Compound; Space group; Functional; Remark; Result
IrK₄S₄; C2/m; DFT-PBEsol; not the ground state; frequency of the lowest Γ-point optical mode (negative values denote imaginary frequencies) 61.76 cm-1
C₄Hf₅O; R3̄m; DFT-PBEsol; -; "near-Fermi-level density of states (DOS, window half-width ≈ 0.2 eV) 0.267 states/eV per atom; VRH shear modulus G 165.0 GPa; E_VRH 401.5 GPa; elastic stiffness c11 470.5 GPa; elastic stiffness c12 113.0 GPa; elastic stiffness c13 132.6 GPa"